bare β-Si3N4(0001), reaction ZrCp(NMe2)3 → Zr(C5H5)(NMe2)2* + NMe2* (dissociative adsorption), slab area 1.50 nm² per cell by r²SCAN+rVV10 -> zero-point correction to the barrier height measured from the adsorbed reactants -0.02 eV, change in zero-point energy from the separated reactants to the transition state 0.07 eV, ZPE(adsorbed pre-reaction complex) − ZPE(separated reactants) 0.08 eV, ΔZPE of reaction from the separated reactants to the product 0.06 eV
otherwise H-covered 4H-SiC(0001) with bilayer steps, reaction CH3Cl(g) → CH3* + Cl* (dissociative adsorption) at two neighbouring atoms of a step's edge (bare C and bare C), 2.62 nm² cell by r²SCAN+rVV10 -> ΔZPE‡ (transition state minus adsorbed state) -0.06 eV, ΔE_ZPE of the TS with respect to the separated reactants -0.04 eV, ZPE shift of the initial-state adsorption energy (before reaction) 0.02 eV, ΔZPE of reaction (separated reactants → product) 0.11 eV
(10-10) face of AlN, otherwise bare, reaction SiH3* → SiH2* + H* (decomposition of an adsorbed fragment; the group's H moves to a surface Al atom that is three or more bonds from its site, and its Si atom bonds to a surface N atom that is two bonds from its site) at two bonded surface atoms (Al-H and N-SiH3), slab area 1.23 nm² per cell by r²SCAN+rVV10 -> ZPE correction to the activation barrier -0.07 eV, zero-point correction to the reaction energy -0.06 eV
otherwise clean Si(001)-(2×1) surface, reaction Ge2H5* → GeH2* + GeH3* (decomposition of an adsorbed fragment; the group's GeH3 moves to a surface Si atom that is bonded to its site, and its Ge atom bonds to a surface Si atom that is bonded to its site) at neighbouring atoms of two dimers in one row (Si-Ge2H5 and Si-H), periodic surface cell, 2.36 nm² by r²SCAN+rVV10 (remark: other bonds change too; the reference surface relaxed to a lower form) -> zero-point energy correction to the activation energy 0.00 eV
otherwise hydrogen-terminated Ge(110) surface, reaction PH2* + H* → PH* + H2(g) (elimination from an adsorbed fragment; the group's H leaves with the other site's H) at two bonded surface atoms (Ge-PH2 and Ge-H), periodic surface cell, 1.36 nm² by r²SCAN+rVV10 -> zero-point energy correction to the activation energy -0.11 eV
bare GaAs(001)-c(4×4) (β structure), reaction In(CH3)3(g) → In(CH3)2* + CH3* (dissociative adsorption) at the two atoms of one dimer (bare As and bare As), central member of a block of dimers, supercell area 1.28 nm² by r²SCAN+rVV10 -> ΔZPE‡ (transition state minus adsorbed state) 0.02 eV, ΔE_ZPE of the TS with respect to the separated reactants 0.05 eV, ZPE shift of the initial-state adsorption energy (before reaction) 0.03 eV, ΔZPE of reaction (separated reactants → product) 0.10 eV
InN (11-20) surface, otherwise clean, reaction H2O(g) + CH3* → OH* + CH4(g) (exchange with a surface group; the molecule's H atom bonds to the surface group's C atom, and the rest of the molecule stays on the surface) at a surface In atom, with an H-terminated N neighbour, 1.40 nm² supercell by r²SCAN+rVV10 -> ΔZPE‡ (transition state minus adsorbed state) -0.13 eV, ΔE_ZPE of the TS with respect to the separated reactants -0.03 eV, ZPE shift of the initial-state adsorption energy (before reaction) 0.10 eV, ZPE contribution to the overall reaction energy, with reactants and products both at infinite separation 0.03 eV
hydroxylated α-Al2O3(0001) surface bearing 15.3 bridging OH per nm², reaction O-H* + O-Al(iBu)2* → (O)2Al(iBu)* + isobutane (later ligand exchange; following O-H* + Al(iBu)3 → O-Al(iBu)2* + isobutane; the grafted Al is bonded to one O and one OH of the surface), slab area 1.37 nm² per cell by r²SCAN+rVV10 -> ZPE correction to the activation barrier -0.13 eV, ZPVE correction to the reaction energy to the separated products 0.00 eV
β-PbF2(111) slab, ligand transfer F* + SiCl2(CH3)2 → Cl* + SiFCl(CH3)2, which hands Cl to a top Pb atom (originally bonded to 7 F), 1.35 nm^2 surface supercell by r²SCAN+rVV10 -> ΔZPE from the path's initial state to the transition state 0.01 eV, ZPVE correction to the saddle-point energy relative to isolated reactants 0.03 eV, zero-point energy change upon adsorption prior to reaction 0.05 eV
uncovered monoclinic WO3 (001), etch step CCl4(g) → CCl3 (near the surface, with no covalent bond to it) + Cl (on 1 W), where the CCl3 is held as a cation (CCl4 breaking its C-Cl bond), 1.08 nm^2 surface supercell by r²SCAN+rVV10 (remark: the saddle may be that of another motion) -> zero-point energy correction to the activation barrier, relative to the adsorbed state 0.00 eV, ZPVE correction to the saddle-point energy relative to isolated reactants 0.02 eV